Calculated properties

At the GGA-PBEsol level, zinc-blende AlAs(110) (6.0 Å thick layer) shows an ionization potential (IP) of 5.38 eV. Experimentally, AlAs (F-43m) has an ionisation energy of 6 eV. At the HSEsol level, YAlO3(010) in Pmc2_1 (11.3 Å thick layer) shows an ionization potential (IP) of 7.08 eV.